Simulation summary

formula, space group, case, method, remark, result
AlAuF5, P4/n, -, rVV10, -, softest optical mode frequency at q = 0 (negative if unstable) 21.87 1/cm
SO3, P21/c, "(001) biaxial strain, ε = +2%", HSE06+D3(BJ), -, calculated Eg (direct) 7.511 eV; median optical transition energy E_med 13.12 eV
AgCu8, P-31m, +0.5% uniaxial strain along [1-100], r2SCAN meta-GGA, -, a-axis lattice constant 4.496 Å; c 6.290 Å; mass density 9.329 g/cm3; ⟨dNN⟩ 2.516 Å; distance from silver to the closest atom in its first coordination shell 2.588 Å; longest Ag bond length in the first coordination shell 2.623 Å
In3B2As4Sb, Cm, -, r2SCAN meta-GGA, -, a-axis lattice constant 21.11 Å; b 3.970 Å; c 5.650 Å; mass density 5.723 g/cm3; ⟨dNN⟩ 2.314 Å; angle β between the conventional lattice vectors a and c 105.2 deg
Pt3Nb, Pm-3m, +0.75% uniaxial strain parallel to [001], SOGGA, -, "near-Fermi-level density of states (DOS, window half-width ≈ 0.2 eV) 1.327 states/eV per atom; mean Fermi velocity ⟨vF⟩ 2.568 10⁵ m/s; energy difference ΔE with respect to the unstrained lattice 0.567 meV atom⁻¹; uniaxial stress σ (positive in tension) 1.703 GPa"
Co3FeTi4, I4/mmm, "I4/mmm ordering, 50% unlike pairs", EAM (force field), -, cell volume per atom 14 Å³/atom
Nb4GaC2, R-3m, "+2% uniaxial strain along [11-20], other dimensions held", r2SCAN meta-GGA, -, "near-Fermi-level density of states (DOS, window half-width ≈ 0.2 eV) 0.404 states/eV per atom; energy difference ΔE with respect to the unstrained lattice 6.278 meV atom⁻¹; uniaxial stress σ (positive in tension) 6.856 GPa"
Ni2GeS4, Fd-3m, -, r2SCAN meta-GGA, -, "near-Fermi-level density of states (DOS, window half-width ≈ 0.4 eV) 0.699 states/eV per atom"
BeCd2Mg3Se6, P3m1, -, SG4, -, effective mass of electrons 0.15 m_0
Ni4PdPt3, P4mm, -, r2SCAN meta-GGA, -, magnetic moment per atom 0.6 μB per atom
Ta4TiHf3Si4, Amm2, -3% uniaxial strain parallel to [010], GGA-PBEsol, -, calculated electronic band gap 0.0 eV
Co3Mn2Ge, P63/mmc, -, SevenNet-0 (machine-learned potential), -, cell volume per atom 13 Å³/atom
NiCu2Ir5, R-3m, -, GGA-PBEsol, -, "near-Fermi-level density of states (DOS, window half-width ≈ 0.2 eV) 1.385 states/eV per atom"
NbNaO2, P-6m2, -, GGA-PBEsol, -, softest optical mode frequency at q = 0 (negative if unstable) 142.3 1/cm
Al4Mn3PdY2, P-4m2, -, AM05, -, magnetic moment per atom 1.0 μB per atom
Ni3Ca2As, R-3m, strained +3.6% in shear between [0001] and [11-20], r2SCAN meta-GGA, -, "near-Fermi-level density of states (DOS, window half-width ≈ 0.2 eV) 0.539 states/eV per atom; energy difference ΔE with respect to the unstrained lattice 2.156 meV atom⁻¹; shearing stress 1.186 GPa"
Cd6S2Se3Te, Pm, -0.8% uniaxial strain along [001], r2SCAN meta-GGA, -, effective mass of electrons 0.11 m_0
inverse perovskite SnSr3O, -, -, r2SCAN meta-GGA, -, Hill shear modulus 39.52 GPa; modulus of elasticity (Hill average) 93.28 GPa; elastic stiffness c11 96.67 GPa; elastic stiffness c12 24.58 GPa; elastic stiffness c44 42.02 GPa; VRH Poisson's ratio 0.180
La2GeBr2, P-3m1, -, LDA (VWN), doubtful: the gap is so narrow that the bands may be inverted, effective mass of electrons 0.28 m_0
Ge4SiC, P3m1, -, GGA-PBEsol, -, cell volume per atom 18 Å³/atom
In4YLaCa2Si4, C2/m, -, SOGGA11, doubtful: it includes the strain energy of another functional's geometry, ΔHf -0.4 eV/atom
La4HF3Cl8, Imm2, pressurized to 0.5 GPa, HSE06+D3, -, cell volume per atom 24 Å³/atom
NiPt3Te4, Fmmm, "+3% biaxial strain in the (001) plane, other dimensions held", HSE06 hybrid DFT, -, calculated electronic band gap 0.0 eV
MgCu2Sr2O2Se2, I4/mmm, pressurized to 16 GPa, DD-r2SCANH, -, calculated electronic band gap 3.3 eV
Cd2Pb4O4BrCl3, P1, "(010) biaxial strain, ε = +0.75%", HSE06 hybrid DFT, -, calculated Eg (direct) 3.423 eV; hole eff. mass (directional harmonic avg.) 1.355 m_0
BiPSe3, P21/m, in the BiAsSe3 lattice, r2SCAN meta-GGA, -, calculated Eg (direct) 0.809 eV
AlCuIrNb, F-43m, -, r2SCAN meta-GGA, -, a-axis lattice constant 6.160 Å; mass density 10.67 g/cm3; ⟨dNN⟩ 2.668 Å
Ir6TaHf2Sc3, Cmmm, -, HSE06 hybrid DFT, -, "near-Fermi-level density of states (DOS, window half-width ≈ 0.4 eV) 0.447 states/eV per atom"
Sc2YAlN4, Cm, -, PET-OMAD-S+D3(BJ) (machine-learned potential), -, ΔHf -1.9 eV/atom
Zr2SiC, P63/mmc, -, r2SCAN+SOC, -, "near-Fermi-level density of states (DOS, window half-width ≈ 0.2 eV) 0.361 states/eV per atom"
ordered Be2Hf0.25Ti0.75, Fmmm, -, PBEsol+SOC, -, ΔHf -0.1 eV/atom
Ga6TeSe2S3, P3m1, +0.5% uniaxial strain parallel to [1-100], HSE06+D3, -, cell volume per atom 24 Å³/atom